Calculated properties

Si: the Si(001) surface with 1 N and 3 H added, structure 4636fb by PBEsol → net change in energy since the start -0.01 eV